Computed values

orthorhombic Ni1 Sn8 Zn1 (C222, #21), +1.5% (100) biaxial strain by RPBE -> density of states within about 0.2 eV of the Fermi level 0.490 states/eV per atom
orthorhombic Au1 Bi1 H4 (Cmmm, #65) by vdW-DF-cx -> density of states within about 0.2 eV of the Fermi level 0.243 states/eV per atom
TaVWN3 (Amm2), -2.4% uniaxial strain along [001] by LDA -> density of states within about 0.2 eV of the Fermi level 0.398 states/eV per atom
NaCl-type indium(III) arsenide by PBEsol -> density of states within about 0.2 eV of the Fermi level 0.555 states/eV per atom, mean Fermi velocity 8.497 10⁵ m/s, shear modulus (Hill average) 30.58 GPa, Young's modulus (Hill average) 80.56 GPa, elastic constant C11 158.1 GPa, elastic constant C12 31.09 GPa; vs expt.: InAs (F-43m): shear modulus = 28 GPa, Young's modulus = 74 GPa